crystal & symmetry & system & method & result \\
\hline
Cu2NiCo & No. 156 & Ga_Ni (next to 3 Co, 3 Cu and 6 Ni), 12.5% Ga & TASK & density of states within about 0.4 eV of the Fermi level 0.618 states/eV per atom; spin polarisation near the Fermi level -48.46 %; net spin moment of the cell 16.69 μB; largest spin moment on one atom 1.899 μB \\
Hf2ZrS4Te2 & P3m1 & neutral Hf-on-Zr antisite, 36-atom cell & rVV10 & density of states within about 0.4 eV of the Fermi level 0.254 states/eV per atom \\